First-principles data

[r2SCAN meta-GGA] HfZrS4, sheet, +3% biaxial strain in its plane: hole mass (harmonic mean over directions) = 0.293 m_e, energy relative to the unstrained cell = 20.28 meV/atom, mean in-plane stress, positive in tension = 2.697 N/m
[DFT (PBEsol)] theta-Al2O3 in C2/m: hole mass (harmonic mean over directions) = 4.149 m_e
[r2SCAN meta-GGA] Al₄AsSb₃ in Amm2: hole mass (harmonic mean over directions) = 0.216 m_e
[DFT (PBE)] SnSi₄Ge₅ in I4̄m2, -1.5% (001) biaxial strain: hole mass (harmonic mean over directions) = 0.102 m_e, energy relative to the unstrained cell = 4.484 meV/atom, mean in-plane stress, positive in tension = -2.019 GPa